thermal ALD of Mo on Mo(321) using CpMo(CO)2(η3-C3H5) followed by O3, doses: 10 Pa for 2 s then 100 Pa for 10 s, with 5 s purges by a mean-field microkinetic model on RPBE//rev-vdW-DF2 (worse than guessing on published processes) (remark: this model missed its lab check; every site acts as a step edge in the model; the precursor already loosens a ligand as it lands; the model has no sink for the precursor's carbon, so any that stays limits growth; saturation is unsure, as dense layers rebuild the surface; etching; that may be false, as this functional puts deposition too far uphill; etching may be this functional's error) → net GPC (Mo, 400 °C) -0.99 atoms/nm²